Calculated properties

Task: estimate the DFT (r2SCAN) result for a (010) surface slab of BaSr2FeO5 (about 12 Å thick (on the ordered crystal's own axes), with S for the outermost O) (remark: doubtful).
Answer: vacuum work function 3.9 eV